Calculated properties

Nb3MoRu2 (P4/mmm), +0.75% uniaxial strain along [001] by MS0 → average volume per atom 16.0 Å^3/atom
Co3Ni (P-6m2) by PBEsol → average volume per atom 10.4 Å^3/atom
rhombohedral CrCoF6 (R-3) by PBEsol → average volume per atom 11.6 Å^3/atom
orthorhombic NbMoSe4 (Amm2) by GFN1-xTB (tight binding) (remark: doubtful: it relaxed to a cell whose proportions differ from the given one's by over 8%) → average volume per atom 18.8 Å^3/atom